Computed values

ordered W0.5Mo0.5Te0.5Se1.5, sheet / optB88-vdW / enthalpy of mixing from the two-dimensional end members WMoTe4 and WMoSe4 of the same structure type: -24.05 meV per atom